Simulation summary

According to MACE-MPA-0 (machine-learned potential), Y4O2IBr3 (Cm) (remark: doubtful: it includes the strain energy of another functional's geometry) has an energy of mixing from Y2OBr2 and Y2OI2 in the C2/m structure of 3.136 meV/atom.